Calculated properties

an overlayer of NH on Si-terminated TaSi2(10-12) (supercell area of 1.53 nm²) was studied in r2SCAN+rVV10//rev-vdW-DF2 (remark: not checked against measurements; the surface itself rearranges), where its average formation energy per adsorbate with respect to NH3 and H2 gases, 17.7 adsorbates/nm² equals -0.31 eV.
Within DFT-PBEsol, the band of the Mo-O stretch of O bonded to Mo and Ru (one mode per cell) at the reacting site after the step MoO2Cl2 → MoOCl2* + O* on bare Ru(0001) (1.0 nm² cell) (remark: not checked against measurements; the product may have lower forms) is found to have an integrated IR absorption intensity per cell, polarised along the surface normal of 0.6 km/mol.
Within rev-vdW-DF2, an ordered monolayer of the thiol C8H18S (R-SH → RS* + ½ H2, R = octyl) on clean Ta(110) (molecular coverage 3.72 nm⁻², 2 per periodic cell) (remark: this kind of calculation missed its lab check; such tilts were far too large) is found to have an average tilt of the tails away from the perpendicular to the surface of 48 deg.
Within r2SCAN+rVV10, a pseudomorphic Co overlayer on Ta(110) (3 ML coverage) is found to have a work function Φ of 4.21 eV, a min. distance, first deposited layer to substrate tantalum atoms of 2.56 Å, an atoms-in-molecules (AIM) charge per atom of the first layer of -0.33 e, a magnitude of the Hirshfeld spin moment per top-layer atom of 2.13 Bohr magnetons and a top-layer ε_d relative to E_F of -1.89 eV.
Within LAK on r2SCAN geometries, an O atom (bonded to 1 In and 3 Zn; 2.90 Å from the defect) at an O vacancy (charge +2; the missing O was bonded to 1 In and 2 Zn; nearest metals In at 2.3 Å, Zn at 2.6 Å, Zn at 2.9 Å, Zn at 2.9 Å and Zn at 3.1 Å) in amorphous multicomponent oxide with In, Ga and Zn cations in a mole ratio of 1:3:6 (remark: such values missed their lab check; a learned potential made the glass) is found to have an oxygen-17 quadrupolar coupling C_Q of -1.35 MHz.
An O atom (neighbours Zn at 1.95 Å (which has 4 O), Zn at 2.07 Å (4 O), Zn at 2.08 Å (4 O), In at 2.11 Å (5 O); 2.44 Å from the defect) at an O vacancy (charge 0; the missing O was bonded to 3 In and 1 Zn; nearest metals In at 2.0 Å, In at 2.0 Å, In at 2.7 Å, Zn at 2.7 Å and Zn at 2.9 Å) in a-InZnO (In:Zn = 1:3) (broadening of 1 eV, energy axis shifted so the ZnO peak matches experiment) was studied in r2SCAN with half a core hole (remark: such values missed their lab check; a learned potential made the glass; it may ionize in a larger cell), where its oxygen K-edge XAS onset (0.25 Mb cross-section threshold) equals 531.83 eV, its spectral centroid E_c of the oxygen K-edge absorption in the range 528 to 548 eV equals 538.32 eV, its energy of the 1st of 2 peaks in the oxygen K-edge X-ray absorption spectrum equals 534.4 eV and its position of the 2nd of 2 oxygen K-edge absorption peaks equals 546.0 eV.
Within DFT-HSE06, a Si dangling bond (backed by two Si and one Ge, a model of the Pb1 centre) near the interface of SiO2 on Si0.5Ge0.5(001) strained to Si (1.0 Å into the Si0.5Ge0.5 from interface 1, total charge +1, reaction: Si-H → bare Si + H in a nearby bond) (remark: one path at one site in one model; this method missed its lab check) is found to have an activation energy of the reverse reaction of 0.60 eV.
Within LC-ωPBE-D3(BJ)/SMD//B3LYP-D4, the aqueous reaction HCl + Ga(OH)2(NH2)(H2O) → NH3 + GaCl(OH)2(H2O) (undissociated molecules at 1 mol/L in pure water, no explicit solvent) (remark: checked against only a few measurements) is found to have a ΔG_rxn at 25 °C of -18.1 kJ mol⁻¹.
a neutral Br atom interacting with a neutral Pd atom in vacuum (unrestricted formalism, lowest electronic state obtained) was studied in scalar-relativistic r2SCAN, where its expectation value of the total spin-squared operator S² at r = 0.7 Å equals 0.75, its expectation value of the total spin-squared operator S² at r = 0.8 Å equals 0.75, its expectation value of the total spin-squared operator S² at r = 0.9 Å equals 0.75, its expectation value of the total spin-squared operator S² at r = 1 Å equals 0.76, its expectation value of the total spin-squared operator S² at r = 1.1 Å equals 0.76 and its expectation value of the total spin-squared operator S² at r = 1.2 Å equals 0.75.
the gas-phase reaction Ti(N(CH3)2)2Cl2 → Ti(N(CH3)2)2Cl + Cl was studied in rev-vdW-DF2//PBE0-D3(BJ) (remark: not checked against measurements), where its enthalpy change for the reaction at 298 K equals 462.6 kJ mol⁻¹.
Ni3AuSi6 (R-3m) (r2SCAN structure) was studied in r2SCAN + Boltzmann transport with a constant mean free path (remark: this method missed its lab check; so anisotropic that a polycrystal's value can lie far from the mean), where its apparent carrier conc. n_Hall at 295 K (from magnitude of avg. R_H) equals 2.77 ×10²² cm⁻³ and its μ_H/λ at 295 K (mean free path λ in nm) equals 1.27 cm²/Vs.
IrF5* → IrF4* + F* on Ir(211) was studied in harmonic transition-state theory on rev-vdW-DF2 (remark: this method missed its lab check on barriers), where its log10(k_f/s⁻¹) at 200 °C equals 11.6, its log10(k_f/s⁻¹) at 300 °C equals 11.8, its log10(k_f/s⁻¹) at 400 °C equals 12.0 and its log10 of the reverse rate constant in s⁻¹ at 300 °C, per site at unit coverages equals 4.4.
A surface Hf atom (bonded to 7 O; 1.5 Å below the adsorbate-free surface's top heavy atom) beside intact adsorbed O3 on hydroxyl-covered monoclinic HfO2(-111) with OH densities of 2.3 nm⁻² (terminal) and 2.3 nm⁻² (bridging) (surface coverage 0.76 nm⁻²) was studied in PBEsol ΔSCF on r2SCAN+rVV10 geometries (remark: its lab check passed, but had no case like this; its calibration, in a metal, may not carry over; less sure for a transition metal in a compound), where its binding energy E_b of the hafnium 4f7/2 level with respect to the vacuum level of the surface without adsorbates (calibrated to one measured line) equals 21.27 eV.
Within rev-vdW-DF2, atomic carbon adsorbed on TiN(100) exposing both N and Ti atoms is found to have a net QTAIM charge on the adsorbate of -0.16 e, a work function change upon adsorption at one adsorbate per 1.07 nm² of 0.51 eV and a highest unscaled harmonic adsorbate frequency ω_max of 963 cm^-1.
Within LAK on r2SCAN geometries, a Zn atom (bonded to 5 O; to 4 O without the defect; 3.93 Å from the defect) at interstitial H (charge +1; as a hydroxyl; nearest metals Zn at 2.5 Å, In at 2.6 Å, In at 2.6 Å, In at 2.7 Å and Ga at 2.9 Å) in amorphous InGaZnO4 of low density (5.53 g/cm³) (remark: such values missed their lab check; a learned potential made the glass) is found to have a ⁶⁷Zn NQCC (C_Q) of -23.3 MHz.
Within HSE06 on r2SCAN+rVV10 geometries, R-stacked bilayer H-MoTe2 in the AbA BcB configuration (under a normal load of 2 GPa, stacking sequence read from the bottom, uppercase = anion) (remark: not checked against measurements) is found to have a computed band gap of 1.25 eV.